At the r²SCAN level, alpha-quartz SiO<sub>2</sub> (P3<sub>2</sub>21) shows a density of 2.63 g/cm³, an energy above competing phases of -390 meV/atom and a cohesive energy of 6.47 eV/atom. Experiment gives SiO2 (P3221) a density of 2.648 g/cm³ (α-quartz) and a cohesive energy of 6.41 eV per atom (α-quartz).

According to GGA-PBEsol, trigonal Rh<sub>2</sub>Li<sub>10</sub>H<sub>7</sub> (P-3m1) has a density of 2.69 g/cm³, an energy above competing phases of 30 meV/atom and a states at Fermi level of 0.20 per eV per atom.

According to r²SCAN, tetragonal RhCo<sub>4</sub> (I4/m) has a density of 9.66 g/cm³, an energy above competing phases of 25 meV/atom, a cohesive energy of 4.86 eV/atom and a states at Fermi level of 0.75 per eV per atom.

According to r²SCAN, triclinic Zn<sub>4</sub>IrC<sub>3</sub> (P-1) has a density of 7.90 g/cm³, an energy above competing phases of 96 meV/atom, a cohesive energy of 4.54 eV/atom and a states at Fermi level of 0.19 per eV per atom.